At the rev-vdW-DF2 level, a sheet of PbSeO3 (P21/m) (1 layer) shows an ionization potential of 6.15 eV. At the DFT-PBE level, a slab cut parallel to the (0001) plane of GaAlO3 (about 9 Å thick, with Y for the outermost Ga) shows an ionization potential of 2.24 eV. According to revPBE+D3, orthorhombic Sr2Ge (010) (Pnma) (10.2 Å film) has an ionization potential of 1.43 eV. At the DFT-PBE level, rhombohedral AlBN2 (11-20) (R3m) (7.2 Å film) shows an ionization potential of 4.83 eV. At the AM05 level, rhombohedral ordered InP0.8As0.2 (11-20) (R3m) (6.4 Å film) shows an ionization potential of 5.02 eV. According to PBE+D3, a 2D form of ordered CdI1.5Cl0.5 has an ionization potential of 6.35 eV. At the DFT-PBE level, trigonal Rb2SnF6 (10-10) (P-3m1) (10.7 Å film) shows an ionization potential of 7.41 eV. At the HSE06@PBE level, the (11-20) surface of BaSrNF (R3m) (3.8 Å film) shows an ionization potential of 2.65 eV. According to hybrid DFT (HSE06), a sheet of In2Sb2Te5Se (remark: doubtful) has an ionization potential of 5.57 eV. At the PW91 level, the (001) surface of MgO (Fm-3m) (6.3 Å film) shows an ionization potential of 5.32 eV. When MgO (Fm-3m) is measured, the ionisation energy is 9.1 eV (UPS). According to PBE+D3(BJ), a 2D form of ordered BiSbTe2.5Se0.5 (remark: doubtful) has an ionization potential of 5.04 eV. At the DFT-PBE level, tetragonal ordered Ge0.5Si0.5O2 (110) (I41md) (6.5 Å film) shows an ionization potential of 8.45 eV.